Ga dangling bond (backed by two As and one O) with added SH near the interface of Al2O3 on cation-terminated In0.5Ga0.5As(001), site in In0.5Ga0.5As, distance to interface 2 = 0.3 Å, lower (001) face terminated by cations, next to Al2O3
functional: r²SCAN
remark: one site in one model; shallow levels aren't counted; a lower structure may be missing; the passivant also bonds to other atoms
stable charge across the gap of In0.5Ga0.5As: 0.00 e